First-principles data

When the gas-phase ligand-exchange reaction B(CH3)3 + AlH3 → BH(CH3)2 + AlH2(CH3) is calculated with PW6B95-D3(BJ)//ωB97X-D3(BJ) (remark: not checked against measurements), the reaction enthalpy at 298 K is 6.2 kJ/mol. When a substrate-free layer, 0.67 nm thick, parallel to the (111) plane of Ir (iridium) in No. 225 (slab of 3 atomic layers, ordered O adlayer (7.8 atoms/nm²) on the top surface, 300 K, transport along [10-1]) is calculated with RPBE on rescaled r2SCAN geometries (remark: not checked against measurements; functionals differ widely on its moments), the ballistic conductance per width is 13.5 G₀/nm, the ballistic conductance per cross-sectional area is 1.55 ×10¹⁵ S/m², the ratio to the bulk's ballistic conductance per area is 0.780, the ratio to the bulk's conductivity (at the same constant relaxation time) is 0.467 and the ratio to the clean film's ballistic conductance (along the same crystal direction) is 0.749. When gaseous CrO2Cl (name: chlorodioxochromium) is calculated with r2SCAN-D4//ωB97X-D3(BJ) (remark: not checked against measurements), the anion vertical detachment energy is 3.43 eV. When Pca2_1 Hf0.5Zr0.5O2:Si with 6.25% Si on the cation sublattice and 1.56% uncompensated O vacancies on the O sublattice (stress-free, Hf15Zr15Si2O63 SQS supercell, one configuration) is calculated with r2SCAN+rVV10 (remark: not checked against measurements; uncertain, as one strain is very soft), the Hill bulk modulus is 198 GPa and the Hill shear modulus is 80 GPa. We ran LAK on F in place of O in the a-SiO2 stack between TiN(001) electrodes, with an added 1.7 O/nm² (site coordinated to 2 Si and 1 Ti, 2.0 Å from the electrode's surface plane at interface 1, 8.6×10¹³ cm⁻²) (remark: one site in one model; only its sign was checked against measurements) and found that its shift of the electron barrier (positive if the effective work function rises) is 0.14 eV. When the reaction O-MoCl4* + BH3 → O-MoHCl3* + BH2Cl (ligand swap with a co-reactant; following O-H* + MoCl5 → O-MoCl4* + HCl; the grafted Mo is bonded to one O of the surface) on α-cristobalite SiO2(101) with 4.9 single silanols per nm² (1.63 nm² cell) is calculated with HSE06-D3(BJ)//r2SCAN+rVV10 (remark: not checked against measurements), the adsorption energy before reaction (negative if bound) is -1.03 eV, the reaction energy (from the separated reactants to the separated products) is -0.16 eV, the reaction energy (from the separated reactants to the adsorbed products, before desorption) is -0.91 eV and the desorption energy of the gaseous product is 0.76 eV. When wurtzite GaN with Be on 6.25% of the cation sites and compensating vacancies on 2.08% of the N sites (stress-free, one quasi-random Ga45Be3N47 cell) is calculated with r²SCAN (remark: not checked against measurements), the longitudinal sound speed along c at open circuit is 8.09 km/s. We ran r²SCAN on an N vacancy in a stack of amorphous Ta2O5 sandwiched between TiN(001) electrodes, with an excess of 5.2 O per nm² (electrode surface layer at interface 1, local coordination 5×Ti, areal concentration 8.6×10¹³ cm⁻²) (remark: one site in one model) and found that its shortest distance across the vacancy, Ti-Ti is 3.15 Å.